Computed values

When Be7SiN6 (space group Pmm2) (temperature: 300) is calculated with Boltzmann equation in the hybrid HSE06, the average κL at room temperature (HSE06, BTE) is 43.54 W/m-K, the lowest directional lattice thermal conductivity at room temperature from the Boltzmann transport equation with HSE06 is 30.44 W/m-K, the lattice thermal conductivity anisotropy ratio κ_max/κ_min at room temperature (BTE, HSE06) is 1.98, the average phonon linewidth-to-frequency ratio at room temperature from the Boltzmann transport equation with HSE06 is 0.76 % and the off-diagonal fraction κOD/κL at room temperature from phonon Boltzmann transport at the HSE06 level is 1.21 %.

We ran Boltzmann equation in the hybrid HSE06 on NaCuO2 (space group Cmcm) (temperature: 300) and found that its average κL at room temperature (HSE06, BTE) is 14.73 W/m-K, its lowest principal lattice thermal conductivity κ_lat at room temperature with the HSE06 hybrid functional is 4.10 W/m-K, its HSE06 anisotropy ratio (max/min) of the lattice thermal conductivity at room temperature is 8.6, its mean relative phonon linewidth at room temperature (HSE06) is 2.2 % and its off-diagonal fraction κOD/κL at room temperature from phonon Boltzmann transport at the HSE06 level is 2.40 %.

When zincite (zinc oxide) (temperature: 300) is calculated with Boltzmann equation in the hybrid HSE06, the average κL at room temperature (HSE06, BTE) is 56.81 W/m-K, the lowest directional lattice thermal conductivity at room temperature from the Boltzmann transport equation with HSE06 is 55.79 W/m-K, the lattice thermal conductivity anisotropy ratio κ_max/κ_min at room temperature (BTE, HSE06) is 1.05, the average phonon linewidth-to-frequency ratio at room temperature from the Boltzmann transport equation with HSE06 is 0.90 % and the off-diagonal fraction κOD/κL at room temperature from phonon Boltzmann transport at the HSE06 level is 0.16 %. Experiment gives it a thermal conductivity of 60 W/(m K) (ceramic, 298 K, 0.5% porosity).

When CoF2 (space group Pa-3) (temperature: 300) is calculated with Boltzmann equation in the hybrid HSE06 (remark: without scattering by spins), the average κL at room temperature (HSE06, BTE) is 5.24 W/m-K, the lowest directional lattice thermal conductivity at room temperature from the Boltzmann transport equation with HSE06 is 5.24 W/m-K and the lattice thermal conductivity anisotropy ratio κ_max/κ_min at room temperature (BTE, HSE06) is 1.00.

When MgMn2Se2S (space group P3m1) (temperature: 300) is calculated with Boltzmann equation in the hybrid HSE06 (remark: without scattering by spins), the average κL at room temperature (HSE06, BTE) is 8.44 W/m-K, the lowest directional lattice thermal conductivity at room temperature from the Boltzmann transport equation with HSE06 is 5.82 W/m-K and the lattice thermal conductivity anisotropy ratio κ_max/κ_min at room temperature (BTE, HSE06) is 1.68.

When Sn2GeO6 (space group P42/mnm) (temperature: 300) is calculated with Boltzmann equation in the hybrid HSE06, the average κL at room temperature (HSE06, BTE) is 29.14 W/m-K, the lowest directional lattice thermal conductivity at room temperature from the Boltzmann transport equation with HSE06 is 27.22 W/m-K, the lattice thermal conductivity anisotropy ratio κ_max/κ_min at room temperature (BTE, HSE06) is 1.21, the average phonon linewidth-to-frequency ratio at room temperature from the Boltzmann transport equation with HSE06 is 0.92 % and the off-diagonal fraction κOD/κL at room temperature from phonon Boltzmann transport at the HSE06 level is 1.56 %.

We ran Boltzmann equation in the hybrid HSE06 on VF2 (vanadium(II) fluoride) (space group Pa-3) (temperature: 300) (remark: without scattering by spins) and found that its average κL at room temperature (HSE06, BTE) is 14.97 W/m-K, its lowest directional lattice thermal conductivity at room temperature from the Boltzmann transport equation with HSE06 is 14.97 W/m-K and its lattice thermal conductivity anisotropy ratio κ_max/κ_min at room temperature (BTE, HSE06) is 1.00.

When LiBO2 (space group I-42d) (temperature: 300) is calculated with Boltzmann equation in the hybrid HSE06, the average κL at room temperature (HSE06, BTE) is 36.12 W/m-K, the lowest directional lattice thermal conductivity at room temperature from the Boltzmann transport equation with HSE06 is 35.12 W/m-K, the lattice thermal conductivity anisotropy ratio κ_max/κ_min at room temperature (BTE, HSE06) is 1.09, the average phonon linewidth-to-frequency ratio at room temperature from the Boltzmann transport equation with HSE06 is 0.80 % and the off-diagonal fraction κOD/κL at room temperature from phonon Boltzmann transport at the HSE06 level is 1.00 %.

When NaSi2P3 (space group Cmc21) (temperature: 300) is calculated with Boltzmann equation in the hybrid HSE06, the average κL at room temperature (HSE06, BTE) is 4.72 W/m-K, the lowest directional lattice thermal conductivity at room temperature from the Boltzmann transport equation with HSE06 is 3.87 W/m-K, the lattice thermal conductivity anisotropy ratio κ_max/κ_min at room temperature (BTE, HSE06) is 1.44, the average phonon linewidth-to-frequency ratio at room temperature from the Boltzmann transport equation with HSE06 is 2.45 % and the off-diagonal fraction κOD/κL at room temperature from phonon Boltzmann transport at the HSE06 level is 6.25 %.

We ran Boltzmann equation in the hybrid HSE06 on KMgAlP2 (space group P3m1) (temperature: 300) and found that its average κL at room temperature (HSE06, BTE) is 5.79 W/m-K, its lowest directional lattice thermal conductivity at room temperature from the Boltzmann transport equation with HSE06 is 2.28 W/m-K, its lattice thermal conductivity anisotropy ratio κ_max/κ_min at room temperature (BTE, HSE06) is 3.30, its average phonon linewidth-to-frequency ratio at room temperature from the Boltzmann transport equation with HSE06 is 1.24 % and its off-diagonal fraction κOD/κL at room temperature from phonon Boltzmann transport at the HSE06 level is 1.63 %.

We ran Boltzmann equation in the hybrid HSE06 on InMoO3 (space group R3c) (temperature: 300) (remark: without scattering by spins) and found that its average κL at room temperature (HSE06, BTE) is 16.49 W/m-K, its lowest directional lattice thermal conductivity at room temperature from the Boltzmann transport equation with HSE06 is 16.21 W/m-K and its lattice thermal conductivity anisotropy ratio κ_max/κ_min at room temperature (BTE, HSE06) is 1.03.

We ran Boltzmann equation in the hybrid HSE06 on Cr4Al (space group R-3m) (temperature: 300) (remark: without scattering by spins) and found that its average κL at room temperature (HSE06, BTE) is 40.47 W/m-K, its lowest directional lattice thermal conductivity at room temperature from the Boltzmann transport equation with HSE06 is 39.87 W/m-K and its lattice thermal conductivity anisotropy ratio κ_max/κ_min at room temperature (BTE, HSE06) is 1.02.

When ordered W0.5Mo0.5S2 (space group P-6m2) (temperature: 300) is calculated with Boltzmann equation in the hybrid HSE06+D3, the average κL at room temperature (HSE06, BTE) is 110.24 W/m-K, the lowest directional lattice thermal conductivity at room temperature from the Boltzmann transport equation with HSE06 is 4.19 W/m-K, the lattice thermal conductivity anisotropy ratio κ_max/κ_min at room temperature (BTE, HSE06) is 38.95, the average phonon linewidth-to-frequency ratio at room temperature from the Boltzmann transport equation with HSE06 is 0.10 % and the off-diagonal fraction κOD/κL at room temperature from phonon Boltzmann transport at the HSE06 level is 0.00 %.

When ordered Ga0.25Al0.75P (space group P3m1) (temperature: 300, grain: 20) is calculated with Boltzmann equation in the hybrid HSE06, the average κL at room temperature (HSE06, BTE) is 55.95 W/m-K, the lowest directional lattice thermal conductivity at room temperature from the Boltzmann transport equation with HSE06 is 38.31 W/m-K, the lattice thermal conductivity anisotropy ratio κ_max/κ_min at room temperature (BTE, HSE06) is 1.69, the average phonon linewidth-to-frequency ratio at room temperature from the Boltzmann transport equation with HSE06 is 0.42 %, the off-diagonal fraction κOD/κL at room temperature from phonon Boltzmann transport at the HSE06 level is 0.14 % and the orientation-averaged phonon thermal conductivity at room temperature for a crystallite size of 20 nm, calculated with the HSE06 hybrid functional is 8 W/m-K.

We ran Boltzmann equation in the hybrid HSE06 on cubic cadmium selenide (space group F-43m) (temperature: 300) and found that its average κL at room temperature (HSE06, BTE) is 10.19 W/m-K, its lowest directional lattice thermal conductivity at room temperature from the Boltzmann transport equation with HSE06 is 10.19 W/m-K, its lattice thermal conductivity anisotropy ratio κ_max/κ_min at room temperature (BTE, HSE06) is 1.00, its average phonon linewidth-to-frequency ratio at room temperature from the Boltzmann transport equation with HSE06 is 2.85 % and its off-diagonal fraction κOD/κL at room temperature from phonon Boltzmann transport at the HSE06 level is 1.45 %. When CdSe (hexagonal, P63mc) is measured, the thermal conductivity is 0.09 W/(cm K).

When WMo3S8 (space group P63/mmc) (temperature: 300) is calculated with Boltzmann equation in the hybrid HSE06+D3, the average κL at room temperature (HSE06, BTE) is 50.83 W/m-K, the lowest directional lattice thermal conductivity at room temperature from the Boltzmann transport equation with HSE06 is 7.13 W/m-K, the lattice thermal conductivity anisotropy ratio κ_max/κ_min at room temperature (BTE, HSE06) is 10.19, the average phonon linewidth-to-frequency ratio at room temperature from the Boltzmann transport equation with HSE06 is 0.16 % and the off-diagonal fraction κOD/κL at room temperature from phonon Boltzmann transport at the HSE06 level is 0.40 %.